First-principles data

rev-vdW-DF2//r2SCAN+rVV10 predicts that the reaction O-H* + SiMe3(NHSiMe3) → O-SiMe3* + SiMe3(NH2) (first ligand exchange) on hydroxylated α-Al2O3(0001), with 15.3 bridging OH per nm² (1.37 nm² cell) (remark: r2SCAN+rVV10 missed its lab check on barriers) has a surface reaction barrier from the adsorbed reactant, E_act of 1.97 eV, a TS energy vs. separated reactants of 1.28 eV, a barrier for the back reaction of the adsorbed products of 2.14 eV and an effective energy barrier including the desorption step (largest climb from any state to any later state) of 1.97 eV.

HSE06-D3(BJ)//r2SCAN+rVV10 predicts that the reaction O-Mg(C5H5)* + H2O → O-Mg(OH)* + CpH (co-reactant's ligand exchange; following O-H* + MgCp2 → O-Mg(C5H5)* + CpH; the grafted Mg is bonded to one O and one OH of the surface) on α-cristobalite SiO2(101) with 4.9 single silanols per nm² (1.63 nm² cell) (remark: r2SCAN+rVV10 missed its lab check on barriers) has a surface reaction barrier from the adsorbed reactant, E_act of 0.73 eV, a TS energy vs. separated reactants of -0.22 eV, a barrier for the back reaction of the adsorbed products of 0.48 eV and an effective energy barrier including the desorption step (largest climb from any state to any later state) of 0.93 eV.

HSE06-D3(BJ)//r2SCAN+rVV10 with a ωB97M-V cluster correction predicts that the reaction SiHCl3(g) → SiHCl2* + Cl* (dissociative adsorption) at two bonded surface atoms (bare Ge and bare Ge) on Si(110) with H termination away from the reaction site (surface cell area 1.25 nm²) (remark: r2SCAN+rVV10 missed its lab check on barriers) has a surface reaction barrier from the adsorbed reactant, E_act of 0.50 eV, a TS energy vs. separated reactants of 0.01 eV, a barrier for the reverse reaction of 1.79 eV and an overall reaction barrier, maximum energy rise from any state to a subsequent state of 0.50 eV.

r2SCAN+rVV10 predicts that the reaction Si-H* + MoOCl4 → Si-(MoOCl4·H)* on H/Si(100)-(2×1) at one H per dimer atom (1.18 nm² surface unit cell) (remark: this method missed its lab check on barriers; an electron probably moves on adsorption) has an ETS − EIS, with the adsorbed state as initial state (IS) of 0.68 eV.

RPBE//r2SCAN+rVV10 gives the etch step (*N)SiF3 + HCl(g) → *NH + SiClF3(g) (HCl breaking the last Si-N back bond; once the site has reacted with 2 HF) on amorphous Si3N4 surface with 4.3 F/nm² and 4.3 NH/nm² (at the Si atom initially coordinated to three F at 1.57, 1.57 and 1.58 Å and one N at 1.68 Å, breaking the 1.68 Å bond, 1.16 nm² supercell) (remark: r2SCAN+rVV10 missed its lab check on barriers; its edge-sharing tetrahedra may be unusually reactive; one patch of a glass that a learned potential made; one site of one small amorphous model; the reference surface relaxed to a lower form; the surface is metastable, as it has a lower form) an E(TS) − E(adsorbed reactants) of 1.22 eV, an ETS (relative to separated reactants) of 1.25 eV and a transition-state energy relative to the adsorbed products of 1.33 eV.

HSE06-D3(BJ)//r2SCAN+rVV10 predicts that the reaction O-H* + HfCp2Cl2 → O-Hf(C5H5)2Cl* + HCl (HfCp2Cl2 = dichlorobis(cyclopentadienyl)hafnium) on Cu2O(100) with a bridging OH density of 5.6 nm⁻², as a model of the native oxide on Cu (1.43 nm² surface unit cell) (remark: r2SCAN+rVV10 missed its lab check on barriers) has an ETS − EIS, with the adsorbed state as initial state (IS) of 0.75 eV and an apparent activation energy relative to the separated reactants of -0.70 eV.

r2SCAN+rVV10 predicts that the reaction SiMe3(OMe) → C4H11OSi* + H* (by C-H scission; SiMe3(OMe) = methoxytrimethylsilane) on bare W(110) surface (1.13 nm² surface unit cell) (remark: this method missed its lab check on barriers) has an ETS − EIS, with the adsorbed state as initial state (IS) of 0.33 eV and an apparent activation energy relative to the separated reactants of -0.73 eV.

HSE06-D3(BJ)//r2SCAN+rVV10 gives the reaction C2H2(g) → C2H2* (addition to dangling bonds; one C atom bonds to each site) at an atom of a step's edge and a top atom bonded to it (bare Si and bare C) on stepped (000-1) surface of 4H-SiC (bilayer step height), all other surface sites capped by H (surface cell area 2.62 nm²) (remark: r2SCAN+rVV10 missed its lab check on barriers) a surface reaction barrier from the adsorbed reactant, E_act of 0.18 eV, a TS energy vs. separated reactants of -0.28 eV, a barrier for the reverse reaction of 2.74 eV and an overall reaction barrier, maximum energy rise from any state to a subsequent state of 0.18 eV.

optB88-vdW//r2SCAN+rVV10 gives the reaction CF3C2H4SH → C3H4F3S* + H* (by S-H scission, with the H going to the surface's N) on clean TiN(100) surface (1.16 nm² surface unit cell) (remark: r2SCAN+rVV10 missed its lab check on barriers) an ETS − EIS, with the adsorbed state as initial state (IS) of 0.23 eV and an apparent activation energy relative to the separated reactants of -0.73 eV.

optB88-vdW//r2SCAN+rVV10 gives the reaction GeCl4 → GeCl3* + Cl* on Ge(100)-(2×1), with one H on each dimer atom (1.28 nm² cell) (remark: r2SCAN+rVV10 missed its lab check on barriers; from a constrained structure, not a true saddle) an ETS − EIS, with the adsorbed state as initial state (IS) of 0.81 eV and an apparent activation energy relative to the separated reactants of 0.35 eV.

r2SCAN+rVV10 gives the etch step *Zr + *OH + HF(g) → *Zr-F + H2O(g) (HF turning OH into H2O) on hydroxylated monoclinic ZrO2(-111), with 4.5 bridging OH per nm² (1.33 nm² cell) (remark: not checked against measurements; no saddle was found; the barrier from the intact adsorbed state is unknown) an activation energy from the initial state of 0.00 eV and an overall activation barrier including product desorption (maximum energy increase from any state to a subsequent one) of 1.27 eV.

RPBE//r2SCAN+rVV10 gives the etch step PF3(g) → F (on 2 Hf) + PF2 (on 1 Hf and 1 O) (PF3 breaking its P-F bond) on bare m-HfO2(001) surface (surface unit cell of 1.06 nm²) (remark: not checked against measurements; the surface is metastable, as it has a lower form) a forward activation barrier starting from the adsorbed reactant of 0.15 eV, an ETS relative to the separated reactants of 0.30 eV, a reverse activation barrier, Ea,rev of 2.19 eV and an overall activation energy, taken as the largest climb from any state to a later one of 0.30 eV.

HSE06-D3(BJ)//r2SCAN+rVV10 gives the reaction RuCpEt(CO)2 → Ru(C5H5)Et(CO)* + CO (RuCpEt(CO)2 = dicarbonyl(cyclopentadienyl)(ethyl)ruthenium) on AlN(0001) surface terminated by NH2 on three quarters of the top Al and by NH3 on the remaining quarter (1.00 nm² surface unit cell) (remark: r2SCAN+rVV10 missed its lab check on barriers; a lower path may exist; the polar slab has an unscreened field) an ETS − EIS, with the adsorbed state as initial state (IS) of 2.18 eV and an apparent activation energy relative to the separated reactants of 1.53 eV.

rev-vdW-DF2//r2SCAN+rVV10 gives the reaction Hacac → acac* + H* (by O-H scission; Hacac = acetylacetone (enol)) on bare Mo(110) (1.12 nm² cell) (remark: r2SCAN+rVV10 missed its lab check on barriers) an ETS − EIS, with the adsorbed state as initial state (IS) of 0.61 eV and an apparent activation energy relative to the separated reactants of -1.94 eV.